Simulation summary

compound, symmetry, system, method, result
Ru5Rh, -, "(100) film, about 12 Å thick ({10-11} on the underlying hexagonal axes), with Co for the outermost Ru", DFT-PBEsol, average nearest-neighbor distance 2.540 angstrom; z_max − z_min of the atomic positions 10.19 angstrom; distance from a substituent to the closest unsubstituted atom of the slab 2.465 angstrom
(001) TaNi surface, P4/nmm, 5.8 Å slab, TM, mean density of states in a window of roughly ±0.2 eV centred on EF 1.581 states/eV per atom